Calculated properties

tetragonal magnesium sulfide in P4
functional: DFT-r2SCAN
computed electronic band gap: 2.46 eV

tetragonal CsZr2N3 in I4/mmm
functional: HSEsol
computed electronic band gap: 1.80 eV

hexagonal TlTa7O19 in P-6c2
functional: DFT-HSE06
computed electronic band gap: 2.46 eV

Cu4CdZnGe2O8 in P1
functional: DFT-r2SCAN
computed electronic band gap: 0.20 eV

tetragonal Sr3AlHO4 in I4/mcm
functional: DFT-HSE06
computed electronic band gap: 6.05 eV

monoclinic Sr2TaN3 in C2/c
functional: DFT-HSE06
computed electronic band gap: 3.51 eV

rhombohedral tin sesquioxide in R-3
functional: DFT-HSE06
computed electronic band gap: 3.22 eV

orthorhombic Cu2MgSiTe4 in Pmn2_1
functional: HSE06 with spin-orbit coupling
computed electronic band gap: 0.84 eV